DFT results

| Formula | Space group | System | Method | Remark | Mean density of states in a window of roughly ±0.4 eV centred on E<sub>F</sub> [states/eV per atom] | Spin polarization near the Fermi level [%] |
|---|---|---|---|---|---|---|
| orthorhombic LaNbO<sub>7</sub>Ti<sub>2</sub> | Cmcm | in the unit cell of LaY<sub>2</sub>NbO<sub>7</sub> | optB88-vdW | doubtful | 0.525 | 55.60 |